Si(100)-(2×1), with one F on each dimer atom, etch step F2(g) → F (on a further Si and a further Si) + F (on its neighbour Si), with the surface's Si-Si parted (the first reaction of F2 near the Ge-Si dimer bond of (*Si)2(*SiF)GeF; Ge in place of the reacting Si atom), 1.18 nm² cell / rev-vdW-DF2//r2SCAN+rVV10 (remark: r2SCAN+rVV10 missed its lab check on barriers; another bond may react more easily) / E(TS) − E(adsorbed state) 0.01 eV / transition-state energy relative to the separated reactants -0.12 eV / Eb,rev 5.53 eV / overall barrier (largest rise from any state to a later one) 0.01 eV